Computed values

Calculations on ScIrSi3 (I4mm) with PBEsol yield an a-axis lattice constant of 4.050 Å, a unit cell dimension c of 9.775 Å, a crystallographic density D_x of 6.658 g/cm³, a mean NN distance of 2.433 Å and a minimum atomic pair distance r_min of 2.277 Å.
Calculations on SnSi2O6 (C2) with rigid-ion Morse (force field) (remark: doubtful: it relaxed to a cell whose proportions differ from the given one's by over 8%) yield an average volume per atom of 14.8 Å³ per atom.
Calculations on Rb2KAsCl6 (Fm-3m) with r2SCAN yield an E_form of -1.65 eV per atom.
With r2SCAN, we obtain for a (10-10) slab of ZrS (zirconium monosulfide) (P6_3/mmc) (8.7 Å film) a mean NN distance of 2.547 Å, a vertical distance between the film's topmost and bottommost nuclei of 7.787 Å and a minimum atomic pair distance r_min of 2.483 Å.